Calculated properties

Formula & System & Method & Remark & Result \\
\hline
rearranged form of bare C54-TiSi2(001), after adsorbing 11.5 Br per nm² & reaction HBr(g) → Br(surface) + 1/2 H2(g), 1.57 nm² cell & rev-vdW-DF2//r²SCAN+rVV10 & not checked against measurements; a rebuilt layer, which a real surface needn't reach & mean reaction energy between zero coverage and this coverage -1.25 eV \\
hydroxylated monoclinic ZrO$_{2}$ (001) slab, 7.5 bridging OH per nm², 1.9 OH per nm² replaced by Br & reaction OH(surface) + 1/2 Br2(g) → Br(surface) + 1/2 O2(g) + 1/2 H2(g), 1.07 nm² cell & HSE06//r²SCAN+rVV10 & not checked against measurements & mean reaction energy between zero coverage and this coverage 2.04 eV \\
initially bare monoclinic WO3(001), after replacing 0.9 O per nm² by 2 Br each & reaction O(surface) + 2 HBr(g) → 2 Br(surface) + H2O(g), 1.08 nm² cell & r²SCAN+rVV10 & not checked against measurements & mean reaction energy between zero coverage and this coverage -0.55 eV \\
initially clean HfN(100) after adsorption of 1.2 F atoms per nm² & reaction 1/2 F2(g) → F(surface), 0.81 nm² cell & rev-vdW-DF2//r²SCAN+rVV10 & not checked against measurements & mean reaction energy between zero coverage and this coverage -5.17 eV \\
initially unpassivated ruthenium (10$\bar{1}$0) surface with fluorine adsorbed to an areal density of 4.4 atoms/nm² & reaction F(g) → F(surface), 0.92 nm² cell & RPBE//r²SCAN+rVV10 & r2SCAN+rVV10 missed its lab check; its electronic state is in doubt; r2SCAN+rVV10's magnetism here may be an artefact & mean reaction energy between zero coverage and this coverage -4.04 eV \\
Si(111)(2×2) + 15.6 F/nm², adsorbed on the bare adatom–rest-atom surface & reaction HF(g) → F(surface) + 1/2 H2(g), 1.53 nm² cell & HSE06//r²SCAN+rVV10 & r2SCAN+rVV10 missed its lab check on metals; a rebuilt layer, which a real surface needn't reach & mean reaction energy between zero coverage and this coverage -1.44 eV \\
fluorinated anatase TiO$_{2}$(101) with 5.2 terminal and 5.2 bridging F per nm², after replacement of 0.9 O per nm² by 2 F each & reaction O(surface) + 2 HF(g) → 2 F(surface) + H2O(g), 1.16 nm² cell & r²SCAN+rVV10 & not checked against measurements; a rebuilt layer, which a real surface needn't reach & mean reaction energy between zero coverage and this coverage -0.28 eV \\
initially unpassivated molybdenum (100) surface with hydrogen adsorbed to an areal density of 20.2 atoms/nm² & reaction 1/2 H2(g) → H(surface), 0.79 nm² cell & r²SCAN+rVV10 & this method missed its lab check; r2SCAN+rVV10's magnetism here may be an artefact & mean reaction energy between zero coverage and this coverage -0.69 eV; incremental reaction energy, averaged from 15.2 per nm² up to this coverage -0.68 eV \\
initially clean Ge(100)-p(2×2) with buckled dimers after adsorption of 1.6 I atoms per nm² & reaction I(g) → I(surface), 1.28 nm² cell & r²SCAN+rVV10 & this method missed its lab check on metals & mean reaction energy between zero coverage and this coverage -2.73 eV \\
initially bare In0.5Ga0.5As(110), after adsorbing 12.3 Cl per nm² & reaction Cl(g) → Cl(surface), 1.46 nm² cell & rev-vdW-DF2//r²SCAN+rVV10 & r2SCAN+rVV10 missed its lab check on metals; a rebuilt layer, which a real surface needn't reach; the alloy is an ordered stand-in & mean reaction energy between zero coverage and this coverage -2.95 eV \\
initially bare α-quartz SiO2(0001), closed by siloxane bridges, after replacing 1.4 O per nm² by S & reaction O(surface) + H2S(g) → S(surface) + H2O(g), 1.44 nm² cell & HSE06//r²SCAN+rVV10 & not checked against measurements & mean reaction energy between zero coverage and this coverage 1.66 eV; incremental reaction energy, averaged from 0.7 per nm² up to this coverage 1.65 eV \\
initially bare Cu(100), after adsorbing 3.9 S per nm² & reaction S(g) → S(surface), 1.01 nm² cell & r²SCAN+rVV10 & this method missed its lab check & mean reaction energy between zero coverage and this coverage -5.32 eV \\